DFT results

gas-phase reaction PdCl2(PMe3)2 → PdCl(PMe3)2 + Cl by PBE0-D3(BJ) -> Pd-Cl bond distance to the departing ligand in the reactant complex 2.303 Å, total bond order to the leaving ligand (Wiberg-Mayer analysis) 0.45, relaxed stretching force constant of the bond being broken 172 N/m, Bader charge of the leaving ligand in the reactant -0.57 e, electronic dissociation energy to unrelaxed fragments 391 kJ/mol